DFT results

a-SiO2 with an OH site density of 4.1 sites/nm², reaction O-[C3H9Si]* + Ru(acac)3 → O-Ru(acac)2* + [C3H9Si]acac (Ru(acac)3 = tris(acetylacetonato)ruthenium) at a full inhibitor layer of (dimethylamino)trimethylsilane (bound by SiMe3(NMe2) + H* → SiC3H9* + C2H7N; 2.8 per nm²), less one molecule per cell,, surface cell area 1.45 nm², p = 10 Pa by transition-state theory on rev-vdW-DF2//r²SCAN+rVV10 (remark: not checked against measurements; a higher saddle may lie on the way; crowded by its periodic images; one patch of a glass that a learned potential made; the slab has a lower form; with estimated vibrations) => log10 of the net rate per site in s⁻¹, ignoring competing reactions (150 °C) -40.3, log10 of the net rate per site in s⁻¹, ignoring competing reactions (250 °C) -33.6, log10 of the net rate per site in s⁻¹, ignoring competing reactions (350 °C) -28.9
clean Ru(0001), reaction [C4H9S]* + Ru(EtCp)(NC4H4) → EtCp* + [C4H9S]Ru(NC4H4) (Ru(EtCp)(NC4H4) = (ethylcyclopentadienyl)(pyrrolyl)ruthenium) at a full inhibitor layer of butanethiol (bound by BuSH → C4H9S* + ½ H2; 5.7 per nm²), surface cell area 1.57 nm², p = 10 Pa by transition-state theory on rev-vdW-DF2//r²SCAN+rVV10 (remark: not checked against measurements; a structure isn't fully relaxed; an inhibitor lifts off the surface, over an unknown barrier; from a constrained structure, not a true saddle; its electronic state is in doubt; the final products' energy is unknown; with estimated vibrations) => log10 of the net rate per site in s⁻¹, ignoring competing reactions (150 °C) -69.4, log10 of the net rate per site in s⁻¹, ignoring competing reactions (250 °C) -56.4, log10 of the net rate per site in s⁻¹, ignoring competing reactions (350 °C) -47.5
a-Al2O3 with an OH site density of 7.2 sites/nm², reaction O-H* + MoCl5 → O-MoCl4* + HCl at a full inhibitor layer of pivalic acid (bound by tBuCOOH + OH* → C5H9O2* + H2O; 3.6 per nm²), less one molecule per cell,, surface cell area 1.11 nm², p = 10 Pa by transition-state theory on HSE06-D3(BJ)//r²SCAN+rVV10 (remark: not checked against measurements; from a constrained structure, not a true saddle; one patch of a glass that a learned potential made; the slab has a lower form; the true top may be higher; with estimated vibrations) => log10 of the net rate per site in s⁻¹, ignoring competing reactions (250 °C) -4.8, log10 of the net rate per site in s⁻¹, ignoring competing reactions (400 °C) -4.2, log10 of the net rate per site in s⁻¹, ignoring competing reactions (550 °C) -3.9
amorphous Si3N4 film surface with NH2 and NH site densities of 4.3 and 4.3 nm⁻², respectively, reaction N-H* + Mo(MeCp)(CO)2(NO) → N-Mo(CO)2(NO)* + MeCpH (Mo(MeCp)(CO)2(NO) = dicarbonyl(methylcyclopentadienyl)(nitrosyl)molybdenum) at a full inhibitor layer of acetic acid (bound by AcOH + NH2* → C2H3O2* + NH3; 4.3 per nm²), surface cell area 1.16 nm², p = 10 Pa by transition-state theory on optB88-vdW//r²SCAN+rVV10 (remark: not checked against measurements; its edge-sharing tetrahedra may be unusually reactive; one patch of a glass that a learned potential made; the slab has a lower form; with estimated vibrations) => log10 of the net rate per site in s⁻¹, ignoring competing reactions (150 °C) -21.5, log10 of the net rate per site in s⁻¹, ignoring competing reactions (250 °C) -17.8, log10 of the net rate per site in s⁻¹, ignoring competing reactions (350 °C) -15.3